ScGa3O6 (R3)
functional: GFN1-xTB (tight binding)
stiffness matrix element C44: 34.36 GPa

cubic Sn3Bi2 (Pn-3m), under uniaxial strain of +3% in the [111] direction
functional: DFT-PBE
remark: doubtful: the k-mesh, or the interpolation on it, may be too coarse
N(E) within ~0.2 eV of EF: 0.369 states/eV per atom

TiSiO4 (C2221), on the lattice of GeSiO4
functional: DFT-PBEsol
conduction-band effective mass: 2.70 m₀

orthorhombic WMoN2 (Pmm2), biaxial ε∥ = +0.5%, (010) plane
functional: DFT (LDA)
cell volume per atom: 9.9 Å³ per atom

monoclinic Nb2W3 (C2/m)
functional: DFT-PBE
cell volume per atom: 16.7 Å³ per atom

monoclinic SrLa2HfO6 (P2_1/c), [001], [010] shear strain component = +3.6%
functional: MACE-MPA-0 (machine-learned potential)
energy relative to the unstrained structure: 3.078 meV/atom
shear stress component: 1.770 GPa

orthorhombic EuZnSiSe4 (Ama2), biaxial ε∥ = -0.5%, (010) plane
functional: DFT (LDA)
net magnetic moment μ: 1.00 μB/atom

A-gadolinium(III) oxide, biaxial ε∥ = +1%, (0001) plane
functional: WC
net magnetic moment μ: 2.80 μB/atom

triclinic Be4I5Br3 (P1), biaxial ε∥ = -0.5%, (001) plane
functional: PBE+D3(BJ)
conduction-band effective mass: 0.91 m₀

monoclinic Cd4ZnHgTe6 (Pm)
functional: WC
computed Eg: 0.28 eV

stannite Cu2MnSnS4 (I-42m), -1.5% biaxial strain in the (100) plane
functional: PET-OMat-S (machine-learned potential)
energy relative to the unstrained structure: 1.835 meV/atom
average in-plane stress (tensile positive): -0.953 GPa

trigonal Sn2S3Se (P3m1)
functional: PBE+D3(BJ)
conduction-band effective mass: 0.34 m₀